Computed values

| Compound | Case | Method | Remark | Result |
|---|---|---|---|---|
| OH-terminated α-cristobalite SiO₂(101), 4.9 single SiOH/nm² | reaction O-Zr(NMe2)3* + H2O + H2O → O-Zr(NMe2)2(OH)* + HNMe2 + H2O (co-reactant's ligand exchange; following O-H* + Zr(NMe2)4 → O-Zr(NMe2)3* + HNMe2; the grafted Zr is bonded to one O and one OH of the surface), periodic surface cell, 1.63 nm² | r2SCAN+rVV10 | - | q_B(reacting Zr, TS) 2.57 e; q_B(reacting N, TS) -1.23 e |
| amorphous In2O3 | O atom (bonded to 4 In; 2.90 Å from the defect) at an O vacancy (charge +2; the missing O was bonded to 3 In; nearest metals In at 2.4 Å, In at 2.6 Å, In at 2.8 Å, In at 3.8 Å and In at 3.9 Å) | LAK on r2SCAN geometries | such values missed their lab check; a learned potential made the glass; the sign means little, as η is near 1 | ¹⁷O C_Q 2.88 MHz |